At the r2SCAN shifted to the HSE06 gap level, BaTaVO6 (barium tantalum vanadium oxide) (space group P3) shows an onset of direct absorption at 1 per μm of 4.22 eV, a calculated onset above band gap of 0.13 eV, an onset of direct absorption at 10 per μm of 4.34 eV, a direct absorption at 589 nm of 0.00 per μm and an efficiency of an ideal solar cell 0.5 μm thick by direct absorption of 0.0 %.

According to r2SCAN+rVV10, K7PaP4 (space group Pmn21) has a field gradient Vzz (Pa) of 14.8 ×10²¹ V/m² and a field gradient's asymmetry (Pa) of 0.26.

At the r2SCAN+rVV10 level, Cs2TiSe2S (space group P-1) shows a quadrupole coupling size (S) of 2.92 MHz and a highest NQR line (S) of 1.67 MHz.

At the DFT (r2SCAN) level, the Sc-Cu-Al compound Sc3CuAl (space group Cmcm) shows a magnetisation of 0.17 T and a spin polarisation at Fermi level of 23 %.

At the DFT (r2SCAN) level, CaPdAs (calcium palladium arsenide) (space group P-6m2) shows a quadrupole coupling size (As) of 18.4 MHz and a highest NQR line (As) of 9.21 MHz.

At the DFT (r2SCAN) level, the Sc-Hf-Cu-Zn compound ScHfCuZn (space group F-43m) shows a formation energy of -0.2 eV/atom.

At the DFT (r2SCAN) level, PdIn4Ga (space group I41/amd) shows a plasma frequency of 6.28 eV, a rms Fermi velocity of 10.4 ×10⁵ m/s, a resistivity times mean free path of 13.5 ×10⁻¹⁶ Ω m², a lowest plasma frequency of 6.16 eV, a highest plasma frequency of 6.34 eV and a resistivity times mean free path along best axis of 13.1 ×10⁻¹⁶ Ω m².

According to DFT (r2SCAN), CeHf3O8 (space group P-1) has an electrons per atom (filled shells, O 2p) of 4.9 and a band centre from the valence band top (filled shells, O 2p) of -2.13 eV.

At the r2SCAN+rVV10 level, Y8PTe4S3 (space group R-3m) shows a plasma frequency of 2.89 eV, a rms Fermi velocity of 5.57 ×10⁵ m/s, a resistivity times mean free path of 35.6 ×10⁻¹⁶ Ω m², a lowest plasma frequency of 1.70 eV, a highest plasma frequency of 3.33 eV and a resistivity times mean free path along best axis of 27.4 ×10⁻¹⁶ Ω m².

At the DFT (r2SCAN) level, Sc3PS2 (space group Immm) shows an electrons per atom (filled shells, Sc 3d) of 1.9, a band centre from the Fermi level (filled shells, Sc 3d) of -3.62 eV, an electrons per atom (filled shells, P 3p) of 4.1, a band centre from the Fermi level (filled shells, P 3p) of -3.70 eV, an electrons per atom (filled shells, S 3p) of 4.8 and a band centre from the Fermi level (filled shells, S 3p) of -5.42 eV.

According to hybrid DFT (HSE06), CaMnO2 (calcium manganese oxide) (space group Pmmn) has a calculated least direct gap of 3.92 eV.

At the DFT (r2SCAN) level, Tl2Pb2TeO6 (space group C2/m) shows an energy above hull of 76 meV/atom, a cohesive energy of 3.70 eV/atom, a density of 8.20 g/cm³ and a formation energy with spin-orbit coupling of -0.964 eV/atom.

At the DFT (r2SCAN) level, the Sc-Fe-In compound ScFeIn5 (space group P4/mmm) (remark: metallic, and in good metals electrons carry most of the heat) shows a bulk over shear modulus of 2.03, a longitudinal sound speed of 3.92 km/s, a transverse sound speed of 2.14 km/s, a mean sound speed of 2.39 km/s, a Debye temperature of 255 K and a minimum lattice thermal conductivity of 0.59 W/(m K).

According to DFT (r2SCAN), BaRhAuP (barium rhodium gold phosphide) (space group P4/nmm) has a bulk modulus of 78 GPa.

At the DFT (r2SCAN) level, the Ag-In-Al compound Ag2InAl (space group P4/mmm) shows a colour CIELAB (L*) of 90, a colour CIELAB (a*) of 0.00, a colour CIELAB (b*) of 5 and a colour CIELAB (C*) of 5.

At the r2SCAN+U level, AlTiW2O8 (space group P-1) shows a gap slope with pressure of -14.6 meV/GPa, a calculated gap slope with log volume of 3.37 eV, a calculated least direct gap slope with log volume of 2.18 eV, a log moment slope with log volume of 0.47 and a hydrostatic bulk modulus of 231 GPa.